Computed values

formula & system & functional & remark & result \\
\hline
RhOCp adsorbed on Rh(111) & - & rev-vdW-DF2 & this method missed its lab check & formation energy taking Rh(s), CH$_{4}$(g), H$_{2}$O(g) and H$_{2}$(g) as the reference states 5.56 eV \\
Si vacancy near the interface of coherently strained Si$_{0.5}$Ge$_{0.5}$ on a Si(001) substrate & 2.0 Å into the Si from interface 1, at a site bonded to 4 Si, Fermi level at the VBM of Si0.5Ge0.5, against Si & DFT-HSE06 & one site in one model; not checked against measurements & formation energy (q = -2) 4.60 eV \\
atomic H adsorbed on Ru(0001) precovered with 1.3 cymene per nm² & 1.59 nm² cell, cymene: p-cymene & RPBE//rev-vdW-DF2 & the same calculation in rev-vdW-DF2 missed its lab check on clean surfaces & formation energy w.r.t. H$_{2}$ gas -0.47 eV \\
interstitial H near the interface of amorphous Al2O3 on amorphous SiO2 & 0.3 Å into the amorphous SiO2 from interface 2, bonded to 1 O at charge +1, bonded to 1 Al at charge -1, Fermi level at the VBM of amorphous Al2O3, against H2 molecules & DFT-HSE06 & one site in one model; a lower state of another sort isn't counted; the H stays a proton, with its electrons on the stack's own atoms; not checked against measurements & formation energy (q = 0) 2.32 eV \\
an O vacancy holding one H in amorphous InGaZnO4 of low density (5.53 g/cm³) & mean over 3 sites with 3 In + 1 Ga around the site, Fermi level at the conduction band minimum, against ½O2 and ½H2 & DFT-HSE06 & a learned potential made the glass; not checked against measurements; some of its traps are shallow in r2SCAN, and may ionise in a larger cell & defect formation energy, q = -1 3.82 eV \\
SiH adsorbed on Si/Ti-terminated C54-TiSi2(131) (axes a < b < c) & - & r²SCAN+rVV10//rev-vdW-DF2 & the same calculation in rev-vdW-DF2 missed its lab check & E$_{f}$ (vs. SiH$_{4}$(g), H$_{2}$(g)) -1.02 eV \\
CCCCC on the Al/Ir-terminated (110) surface of IrAl & - & optB88-vdW//rev-vdW-DF2 & the same calculation in rev-vdW-DF2 missed its lab check & E$_{f}$ (vs. CH$_{4}$(g), H$_{2}$(g)) 9.77 eV \\
Si vacancy near the Si$_{4}$O$_{5}$N$_{2}$/Si(001) interface & 5.0 Å inside the Si as measured from interface 2, site with 4 bonds to Si, E$_{F}$ = 0 (VBM of Si), relative to elemental Si & DFT-HSE06 & one site in one model; not checked against measurements & formation energy (q = +2) 3.05 eV; formation energy (q = +1) 2.92 eV \\
O-site Cl in amorphous In-Ga mixed oxide ([In]:[Ga] = 2:1) & E$_{F}$ at CBM, vs. ½Cl$_{2}$ and ½O$_{2}$, original O-site coordination: 1 Ga (1.85 Å) + 2 In (2.07, 2.11 Å) & DFT-r2SCAN & a learned potential made the glass; not checked against measurements; one site in one model; may include the glass's own relaxation & defect formation energy, q = +1 1.62 eV \\
peroxide-type STH defect (q = +2) in a-InGaZnO (In/Ga/Zn = 2/1/1) & on atoms within a few Å of an O site at the top of the valence band, originally bonded to Zn at 1.90 Å, Ga at 1.97 Å, In at 2.05 Å, Fermi level at the conduction band minimum, against the perfect film & DD-PBE0 & a learned potential made the glass; not checked against measurements, and a related check on crystals missed; one site in one model & defect formation energy, q = +2 3.75 eV \\
adsorbed NH$_{2}$ on Mo(110) & - & r²SCAN+rVV10//rev-vdW-DF2 & the same calculation in rev-vdW-DF2 missed its lab check & E$_{f}$ (vs. NH$_{3}$(g), H$_{2}$(g)) -1.30 eV \\
adsorbed CH$_{3}$N(CH$_{2}$)CH$_{3}$ on Ir(111) & - & r²SCAN+rVV10//rev-vdW-DF2 & the same calculation in rev-vdW-DF2 missed its lab check & formation energy w.r.t. CH$_{4}$(g) + NH$_{3}$(g) + H$_{2}$(g) 1.49 eV \\